Computed values

At the GGA-PBEsol level, the anatase polymorph of TiO2 with substitution of 1 Ti by Zn and 2 O by F in every 8 formula units (most favorable arrangement found, no external stress) (remark: the same calculation in r2SCAN+rVV10 missed its lab check; these methods wrongly put other TiO2 phases below rutile) shows an E_rel (rutile reference) of 5.5 meV per formula unit.
According to GGA-PBEsol, α-PbO2-type TiO2 with 2 Sr for Ti and 2 O vacancies in 8 formula units (lowest arrangement found, stress-free) (remark: the same calculation in r2SCAN+rVV10 missed its lab check; the rutile cell is probably only metastable; the rutile cell is partly reconstructed; functionals give different forms of the rutile cell; the α-PbO2-type cell is probably only metastable; the α-PbO2-type cell is partly reconstructed; these methods wrongly put other TiO2 phases below rutile; the α-PbO2-type cell's phonons weren't tested) has an E_rel (rutile reference) of 64.2 meV per formula unit.
According to HSE06 on r2SCAN+rVV10 geometries, Er-substituted, oxygen-deficient TiO2 (α-PbO2 type, 2 Ti replaced and 1 O removed per 8 f.u.) (most favorable arrangement found, no external stress) (remark: the same calculation in r2SCAN+rVV10 missed its lab check; the α-PbO2-type cell is probably only metastable; the α-PbO2-type cell is partly reconstructed; these methods wrongly put other TiO2 phases below rutile; the α-PbO2-type cell's phonons weren't tested) has an E_rel (rutile reference) of -44.3 meV per formula unit.
According to HSE06 on r2SCAN+rVV10 geometries, the anatase polymorph of TiO2 with substitution of 1 Ti by Sr and 2 O by F in every 16 formula units (most favorable arrangement found, no external stress) (remark: the same calculation in r2SCAN+rVV10 missed its lab check; the rutile cell can't hold a distortion that may lower it; these methods wrongly put other TiO2 phases below rutile) has an E_rel (rutile reference) of -160.0 meV per formula unit.
According to HSE06 on r2SCAN+rVV10 geometries, brookite TiO2 with 2 Zn for Ti and 2 O vacancies in 8 formula units (most favorable arrangement found, no external stress) (remark: the same calculation in r2SCAN+rVV10 missed its lab check; the rutile cell is probably only metastable; these methods wrongly put other TiO2 phases below rutile; the brookite cell's phonons weren't tested) has an E_rel (rutile reference) of -150.9 meV per formula unit.
According to r2SCAN+rVV10, brookite SnO2 (stress-free) (remark: this method missed its lab check; the brookite cell's phonons weren't tested) has an E_rel (rutile reference) of 205.2 meV per formula unit.
According to r2SCAN+rVV10, α-PbO2-type TiO2 with 1 Zr for Ti in 8 formula units (stress-free) (remark: this method missed its lab check; these methods wrongly put other TiO2 phases below rutile; the α-PbO2-type cell's phonons weren't tested) has an E_rel (rutile reference) of -47.7 meV per formula unit.
According to LDA, the anatase polymorph of TiO2 with substitution of 1 Ti by Sc and 1 O by F in every 8 formula units (most favorable arrangement found, no external stress) (remark: the same calculation in r2SCAN+rVV10 missed its lab check; these methods wrongly put other TiO2 phases below rutile) has an E_rel (rutile reference) of -10.5 meV per formula unit.